Simulation summary

We ran r2SCAN+rVV10 on Ca-doped monoclinic HfO2 (P21/c) with Ca on 3.12% of cation sites and charge-compensating vacancies on 1.56% of O sites (polar-phase (001) in-plane lattice, ε∥ = -1%, this phase in its lowest-energy epitaxial orientation, single quasirandom Hf31CaO63 supercell) and found that its effective coordination number around Ca is 5.8, its average bond length of Ca is 2.254 angstrom, its effective coordination number around Hf is 6.6, its average bond length of Hf is 2.113 angstrom, its effective coordination number around O is 3.4 and its average bond length of O is 2.116 angstrom.

We ran r2SCAN+rVV10 on Ca-substituted polar orthorhombic Hf0.5Zr0.5O2 with Ca on 3.12% of cation sites and 1.56% of the O sites vacant to compensate it (polar-phase (111) in-plane lattice, ε∥ = 0%, this phase in its lowest-energy epitaxial orientation, single quasirandom Zr16Hf15CaO63 supercell) and found that its effective coordination number around Ca is 6.0, its average bond length of Ca is 2.299 angstrom, its effective coordination number around Hf is 6.7, its average bond length of Hf is 2.129 angstrom, its effective coordination number around Zr is 6.6 and its average bond length of Zr is 2.143 angstrom.

We ran r2SCAN+rVV10 on tetragonal (P42/nmc) ZrO2 with Ca on 3.12% of the cation sites and compensating vacancies on 1.56% of the O sites (clamped to the polar phase's (111) plane at +3% biaxial strain, in its own lowest orientation, one quasi-random Zr31CaO63 cell) (remark: the tetragonal cell is distorted, and is tetragonal only on average) and found that its effective coordination number around Ca is 6.0, its average bond length of Ca is 2.319 angstrom, its effective coordination number around Zr is 6.3, its average bond length of Zr is 2.143 angstrom, its effective coordination number around O is 3.2 and its average bond length of O is 2.147 angstrom.